DFT results

Formula  Space group  Method  Remark  Formation energy from the elements [eV per atom]  experiment
Mn3FeAl4  P4/mmm, no. 123  HSE06  doubtful: it relaxed to a cell whose proportions differ from the given one's by over 8%  -0.11  -
HfZr4Zn3  P4/mmm, no. 123  LDA  doubtful: it includes the strain energy of another functional's geometry  -0.22  -
Cd2SnSiAs4  I-4, no. 82  PET-OMAD-S (machine-learned potential)  -  -0.09  -
In2SeBr4  I4/mmm, no. 139  HSE06  -  -0.48  -
sodium tetrathiotantalate (Na3TaS4)  P-43m, no. 215  LDA  -  -1.11  -
CdSnGeZnO4  Pm, no. 6  r²SCAN  -  -1.27  -
ScZrV2As2  I4mm  r²SCAN  -  -1.01  -
HfV3C4  Pmm2, no. 25  r2SCAN+rVV10  doubtful: it includes the strain energy of another functional's geometry  -0.12  -
La2VNiO6  R-3, no. 148  PBEsol  not the ground state  -2.69  -
SrGaB2S3O3  P1, no. 1  TM  doubtful: it includes the strain energy of another functional's geometry  -1.54  -
MgCN2  P63/mmc  RPA@r2SCAN  -  -0.68  MgCN2 (R-3m): formation enthalpy -60.3 kcal/mol, or -0.654 eV/atom (298 K)
CdSc2ZrO  P4/mmm  mBEEF  -  -1.39  -
CuAgAl2C2O2Cl8  P1  rVV10  -  -1.21  -
TaV2W2Mo  Amm2  LDA  doubtful: it includes the strain energy of another functional's geometry  -0.05  -
BaRu2SiP  I4mm, no. 107  revTPSS  -  -0.76  -
Lu4N2O3  C2/m, no. 12  r²SCAN  -  -2.83  -
MgZnO2  Cm, no. 8  LDA  doubtful: it includes the strain energy of another functional's geometry  -2.34  -
ScTiAg4Al2  P4/mmm, no. 123  r²SCAN  -  -0.21  -
BaSnZr2O6  Imm2, no. 44  PBEsol  -  -2.94  -
TiNiCuSi2  I-4m2  HSE06  -  -0.50  -
Pb3CdSTe3  R3m, no. 160  PBEsol  -  -0.38  -
AlInGaBSbAs3  Pm  LAK  doubtful: it includes the strain energy of another functional's geometry  -0.18  -
MgCd2ZnTe4  I-4, no. 82  PBEsol  -  -0.49  -
Ge2C3  R3m, no. 160  HSE06  -  0.73  -